First-principles data

CaMg6Cu6 (P6/mmm), neutral Mg vacancy (12-fold site), 39-atom cell by GAM => D(E) averaged from about 0.4 eV below to about 0.4 eV above EF 0.401 states/eV per atom
AuSn3 (C2), neutral vacancy on the Sn sublattice (14-fold site), supercell of 32 atoms by DFT-PBEsol => D(E) averaged from about 0.4 eV below to about 0.4 eV above EF 0.433 states/eV per atom